First-principles data

optB88-vdW//rev-vdW-DF2 gives the reaction 3/4 [AlH(CH3)2]2(g) + 1/2 [RhCl3]2(g) → Rh(s) + 3/2 Al(CH3)Cl2(g) + 3/2 CH4(g) (remark: this method missed its lab check, putting depositions too far uphill) an electronic reaction energy of -5.41 eV, a reaction free energy with each gas at 1 bar (200 °C) of -6.35 eV, a reaction free energy with each gas at 1 bar (300 °C) of -6.56 eV and a reaction free energy with each gas at 1 bar (400 °C) of -6.76 eV.

rev-vdW-DF2 gives the reaction MoCp(CO)2(NO)(g) + 11 N2O(g) → Mo(s) + 7 CO2(g) + 5/2 H2(g) + 23/2 N2(g) (remark: this method missed its lab check, putting depositions too far uphill) an electronic reaction energy of -26.77 eV, a reaction free energy with each gas at 1 bar (200 °C) of -33.58 eV, a reaction free energy with each gas at 1 bar (300 °C) of -34.80 eV and a reaction free energy with each gas at 1 bar (400 °C) of -36.05 eV.

rev-vdW-DF2 predicts that the reaction [RuF5]2(g) + 14 SiH2Cl2(g) → Ru2Si3(s) + 5 SiCl2F2(g) + 6 SiHCl3(g) + 11 H2(g) (remark: this method missed its lab check, putting depositions too far uphill) has an electronic reaction energy of -23.46 eV, a reaction free energy with each gas at 1 bar (200 °C) of -26.92 eV, a reaction free energy with each gas at 1 bar (300 °C) of -27.54 eV and a reaction free energy with each gas at 1 bar (400 °C) of -28.19 eV.

optB88-vdW//rev-vdW-DF2 predicts that the reaction RuCp2(g) + 10 O2(g) → Ru(s) + 10 CO2(g) + 5 H2(g) (remark: this method missed its lab check, putting depositions too far uphill) has an electronic reaction energy of -40.96 eV, a reaction free energy with each gas at 1 bar (200 °C) of -43.59 eV, a reaction free energy with each gas at 1 bar (300 °C) of -44.02 eV and a reaction free energy with each gas at 1 bar (400 °C) of -44.48 eV.

rev-vdW-DF2 gives the reaction Ir(C2H4)2Cp(g) + 9/2 N2H4(g) → Ir(s) + 9 HCN(g) + 11 H2(g) (remark: this method missed its lab check, putting depositions too far uphill) an electronic reaction energy of 9.57 eV, a reaction free energy with each gas at 1 bar (200 °C) of -2.95 eV, a reaction free energy with each gas at 1 bar (300 °C) of -4.96 eV and a reaction free energy with each gas at 1 bar (400 °C) of -6.99 eV.

r2SCAN+rVV10//rev-vdW-DF2 predicts that the reaction 3 AlH(CH3)2(g) + CoCl2(g) → CoAl(s) + 2 AlH(CH3)Cl(g) + 1/2 H2(g) + 4 CH3(g) (remark: this method missed its lab check, putting depositions too far uphill) has an electronic reaction energy of 1.64 eV, a reaction free energy with each gas at 1 bar (200 °C) of 0.08 eV, a reaction free energy with each gas at 1 bar (300 °C) of -0.19 eV and a reaction free energy with each gas at 1 bar (400 °C) of -0.45 eV.

r2SCAN+rVV10//rev-vdW-DF2 gives the reaction Pt(CH3)3Cp(g) + 1/3 Si3H8(g) → PtSi(s) + CpH(g) + 3/2 C2H4(g) + 7/3 H2(g) (remark: this method missed its lab check, putting depositions too far uphill) an electronic reaction energy of -1.19 eV, a reaction free energy with each gas at 1 bar (200 °C) of -3.48 eV, a reaction free energy with each gas at 1 bar (300 °C) of -3.89 eV and a reaction free energy with each gas at 1 bar (400 °C) of -4.29 eV.

RPBE//rev-vdW-DF2 gives the reaction 23 Mo(s) + Mo(C6H6)2(g) → 12 Mo2C(s) + 6 H2(g) (remark: this method missed its lab check, putting depositions too far uphill) an electronic reaction energy of -5.21 eV, a reaction free energy with each gas at 1 bar (200 °C) of -9.57 eV, a reaction free energy with each gas at 1 bar (300 °C) of -10.14 eV and a reaction free energy with each gas at 1 bar (400 °C) of -10.76 eV.

r2SCAN+rVV10//rev-vdW-DF2 predicts that the reaction Cu(P(CH3)3)(acac)(g) + 3/2 [AlI3]2(g) + 7/2 H2(g) → CuAl2(s) + Al(acac)I2(g) + P(CH3)3(g) + 7 HI(g) (acac: acetylacetonate) (remark: this method missed its lab check, putting depositions too far uphill) has an electronic reaction energy of 5.21 eV, a reaction free energy with each gas at 1 bar (200 °C) of 2.88 eV, a reaction free energy with each gas at 1 bar (300 °C) of 2.46 eV and a reaction free energy with each gas at 1 bar (400 °C) of 2.04 eV.

optB88-vdW//rev-vdW-DF2 predicts that the reaction Ti(N(CH3)2)3Cp(g) + 2/3 Si3H8(g) → TiSi2(s) + 3 CH3NCH2(g) + 5/2 C2H4(g) + 5/3 H2(g) (remark: this method missed its lab check, putting depositions too far uphill) has an electronic reaction energy of 4.07 eV, a reaction free energy with each gas at 1 bar (200 °C) of -0.01 eV, a reaction free energy with each gas at 1 bar (300 °C) of -0.80 eV and a reaction free energy with each gas at 1 bar (400 °C) of -1.58 eV.

RPBE//rev-vdW-DF2 gives the reaction 3 Rh(C2H4)2Cp(g) + 4 SiH3N(CH3)2(g) → Rh3Si4(s) + 3 CpH(g) + 4 CH3NCH2(g) + 6 C2H4(g) + 13/2 H2(g) (remark: this method missed its lab check, putting depositions too far uphill) an electronic reaction energy of -0.09 eV, a reaction free energy with each gas at 1 bar (200 °C) of -9.20 eV, a reaction free energy with each gas at 1 bar (300 °C) of -10.89 eV and a reaction free energy with each gas at 1 bar (400 °C) of -12.56 eV.

RPBE//rev-vdW-DF2 predicts that the reaction Ni(dmap)2(g) + SiH4(g) → NiSi(s) + 2 CH3N(CH3)CH2C(CH3)O(g) + 3 H2(g) (dmap: 1-dimethylamino-2-propoxide) (remark: this method missed its lab check, putting depositions too far uphill) has an electronic reaction energy of -0.77 eV, a reaction free energy with each gas at 1 bar (200 °C) of -3.52 eV, a reaction free energy with each gas at 1 bar (300 °C) of -4.01 eV and a reaction free energy with each gas at 1 bar (400 °C) of -4.51 eV.

r2SCAN+rVV10//rev-vdW-DF2 gives the reaction 2 RhAl(s) + [RhCl3]2(g) → 2 AlCl3(s) + 4 Rh(s) (remark: this method missed its lab check, putting depositions too far uphill) an electronic reaction energy of -7.71 eV, a reaction free energy with each gas at 1 bar (200 °C) of -6.30 eV, a reaction free energy with each gas at 1 bar (300 °C) of -6.02 eV and a reaction free energy with each gas at 1 bar (400 °C) of -5.75 eV.

rev-vdW-DF2 gives the reaction NbI5(g) + 2 SiHCl3(g) + 9/2 H2(g) → NbSi2(s) + 6 HCl(g) + 5 HI(g) (remark: this method missed its lab check, putting depositions too far uphill) an electronic reaction energy of 6.09 eV, a reaction free energy with each gas at 1 bar (200 °C) of 3.52 eV, a reaction free energy with each gas at 1 bar (300 °C) of 3.02 eV and a reaction free energy with each gas at 1 bar (400 °C) of 2.53 eV.

RPBE//rev-vdW-DF2 gives the reaction Co(Me-amd)2(g) + 2 SiH3CH3(g) → CoSi2(s) + 2 CH3NC(CH3)NCH2(g) + C2H4(g) + 5 H2(g) (Me-amd: N,N'-dimethylacetamidinate) (remark: this method missed its lab check, putting depositions too far uphill) an electronic reaction energy of 1.85 eV, a reaction free energy with each gas at 1 bar (200 °C) of -1.48 eV, a reaction free energy with each gas at 1 bar (300 °C) of -2.04 eV and a reaction free energy with each gas at 1 bar (400 °C) of -2.62 eV.

r2SCAN+rVV10//rev-vdW-DF2 gives the overall reaction W(CH3)6(g) + 2 SiH4(g) = WSi2(s) + 4 H2(g) + 6 CH3(g) (remark: this method missed its lab check, putting depositions too far uphill) an electronic reaction energy of 5.22 eV, a reaction free energy with each gas at 1 bar (200 °C) of -0.09 eV, a reaction free energy with each gas at 1 bar (300 °C) of -1.05 eV and a reaction free energy with each gas at 1 bar (400 °C) of -2.01 eV.